| Formula | Space group | System | Method | Remark | Result |
|---|---|---|---|---|---|
| Co3Ni2 | C2/m | - | PET-OMat-S (machine-learned potential) | - | lowest optical phonon at the zone centre (negative if imaginary) 192.0 cm⁻¹ |
| YBe₂N₂Br | P6̄m2 | neutral nitrogen vacancy, 24-atom supercell | r2SCAN | - | mean outward shift of the defect site's first shell of neighbours 0.408 Å; largest shift of a host atom 0.422 Å |
| Al₃GaZn₆O₁₂ | Cm | - | PBE | - | formation energy -1.92 eV/atom |
| cotunnite-type BaH₂ | - | (100) surface, 16.6 Å thin film | MACE-MPA-0 (machine-learned potential) | - | surface energy 0.44 J/m2 |
| Ga₂InSb₃ | I4̄m2 | (100) surface, 4.4 Å thin film | PBEsol | - | electron affinity 4.05 eV |
| CeTh₂O₆ | Immm | (001) surface, 11.7 Å thin film | HSE06 | - | calculated smallest direct gap 3.335 eV |
| Si₄C₃Ge | Amm2 | indium atom occupying a silicon lattice site (next to 4 C), site fraction 1/16 | PBEsol | - | substitution energy -0.12 eV |
| NiCoSi₄ | P4/mmm | (101) surface, 6.2 Å thin film | LDA | doubtful: it includes the strain energy of another functional's geometry | surface energy 1.57 J/m2 |